Simulation summary

Crystal & Space group & System & Theory & Remark & Transition level above valence band (-4/-5) [eV] & Transition level below conduction band (-4/-5) [eV] \\
\hline
ordered Hf₀.₅Zr₀.₅O₂ & Pc, no. 7 & Rh substitutional on Hf, μ_tot(q = -4) = 1 μB, μ_tot(q = -5) = 0 μB, q = -5 in a metastable atomic configuration & HISS & it has rearranged away from the named sites; one charge is never the lowest (negative U); this method missed its lab check & 6.02 & 0.47 \\